Calculated properties

HSE06 predicts that C on N's site next to C on N's site in h-BN (P63/mmc) (at the measured lattice, charge -1, spin 1/2, about C2v symmetry, nucleus: B with 2 N at 1.45 to 1.46 Å and 1 C at 1.50 Å, 1.5 Å from the atom with the most spin, mean of 2 alike) (remark: in a test radical the isotropic part was over 25% off the all-electron value) has an A(¹¹B) principal value (smallest in magnitude) of -2.38 MHz, an intermediate-magnitude principal value of the ¹¹B hyperfine tensor of -9.92 MHz, a ¹¹B principal hyperfine component A_zz (largest in magnitude) of -12.9 MHz and a core polarisation term of the ¹¹B isotropic HFCC of -4.02 MHz.